First-principles data

Calculations on an I atom (in H2ISi; bonded to Si; accepting an H bond from O) of the adsorbed product of the step O-H* + SiH2I2 → O-SiH2I* + HI on α-cristobalite SiO<sub>2</sub>(101) slab with single (Q3) silanols at a coverage of 4.9 nm⁻² (adsorbate coverage of 0.61 per nm²) with r2SCAN ΔSCF on r2SCAN+rVV10 geometries (remark: its lab check passed, but had no case like this; the product may have lower forms) yield an I 3d5/2 binding energy (referenced to the vacuum level of the adsorbate-free surface, calibrated to one measured line) of 626.24 eV.